{"compound": "Co₂Fe₂MnSc", "space_group": "No. 44", "method": "MACE-MPA-0 (machine-learned potential)", "K0 [GPa]": 124}
{"compound": "Zn2SnGeO6", "space_group": "R3", "method": "SevenNet-0+D3(BJ) (machine-learned potential)", "K0 [GPa]": 160}
{"compound": "PdMoNb₂", "space_group": "No. 123", "method": "PET-MAD-S 1.6 (machine-learned potential)", "K0 [GPa]": 183}
{"compound": "GaNaSe₂", "space_group": "No. 166", "method": "PET-OMAD-S (machine-learned potential)", "K0 [GPa]": 46}
{"compound": "PdBaO₃", "space_group": "No. 186", "method": "DFT-PBEsol", "K0 [GPa]": 69}
{"compound": "Ba2CaS3", "space_group": "P-3m1", "method": "DFT-PBEsol", "K0 [GPa]": 50}
{"compound": "ordered Pd₂Ag₂Al₀.₅Ga₀.₅", "space_group": "No. 65", "method": "PET-OMAD-S (machine-learned potential)", "K0 [GPa]": 138}
{"compound": "MgSrO₂", "space_group": "No. 152", "method": "MACE-MPA-0 (machine-learned potential)", "K0 [GPa]": 83}
{"compound": "Mo₄V₃Ta", "space_group": "No. 47", "method": "PET-OMat-S (machine-learned potential)", "K0 [GPa]": 217}
{"compound": "TlV₂", "space_group": "No. 139", "method": "MACE-MPA-0 (machine-learned potential)", "K0 [GPa]": 123}
{"compound": "Ga₂VNb₃C₂", "space_group": "No. 156", "method": "SevenNet-0 (machine-learned potential)", "K0 [GPa]": 166}
{"compound": "VTaHf", "space_group": "No. 74", "method": "DFT-PBEsol", "K0 [GPa]": 160}
{"compound": "MnW₃", "space_group": "No. 225", "method": "SevenNet-l3i5 (machine-learned potential)", "K0 [GPa]": 257}
{"compound": "ScNa₂O₆I", "space_group": "No. 148", "method": "SOGGA", "K0 [GPa]": 127}
{"compound": "ordered KIn₀.₅Ga₀.₅H₂", "space_group": "No. 38", "method": "DFT-PBEsol", "K0 [GPa]": 18}
{"compound": "MgCd2Zn2Te5", "space_group": "Imm2", "method": "DFT-PBEsol", "K0 [GPa]": 43}
{"compound": "Ba₂TlRbBr₆", "space_group": "No. 146", "method": "DFT-PBEsol", "K0 [GPa]": 16}
{"compound": "GaCoMnW", "space_group": "No. 139", "method": "DFT-HSE06", "K0 [GPa]": 243}
{"compound": "Al₃CuMoNb", "space_group": "No. 160", "method": "DFT-PBEsol", "K0 [GPa]": 171}
{"compound": "CdHgIn2F10", "space_group": "P-1", "method": "DFT-r2SCAN", "K0 [GPa]": 22}
{"compound": "ScGaAl2N4", "space_group": "Pm", "method": "DFT-PBEsol", "K0 [GPa]": 178}
{"compound": "ScTaAl4", "space_group": "F-43m", "method": "DFT-HSE06", "K0 [GPa]": 126}
{"compound": "Al₃CuNiLiY₃", "space_group": "No. 174", "method": "PET-OMat-S (machine-learned potential)", "K0 [GPa]": 67}
{"compound": "ordered CaCd₀.₅Zn₀.₅SeS", "space_group": "No. 5", "method": "PET-MAD-S 1.6 (machine-learned potential)", "K0 [GPa]": 47}